Calculated properties

Within v2-sregTM, the neutral As self-interstitial in AlIn2PAs2 in P1 (calculated in a cell of 24 atoms) (remark: doubtful) is found to have a net spin magnetisation per cell of 0.337 Bohr magnetons and a maximum atom-resolved spin moment of 0.055 Bohr magnetons.